Simulation summary

V3B2 (101) (P4/mbm, tetragonal), thickness t = 7.9 Å | r2SCAN | DOS within ~0.2 eV of EF: 0.561 states/eV per atom
Pd4Au4Bi (110) (I4/mmm, tetragonal), thickness t = 12.3 Å | r2SCAN+SOC | surface energy: 1.3 J m-2
BaCaRu2O8 (P-1), N substituting for O (4-fold site), 1 in 24 | r2SCAN+D3(BJ) (remark: doubtful: it includes the strain energy of another functional's geometry) | substitution energy E_sub: 2.9 eV
indium(III) telluride (In2Te3) (R-3c, rhombohedral) | r2SCAN | DOS within ~0.2 eV of EF: 0.117 states/eV per atom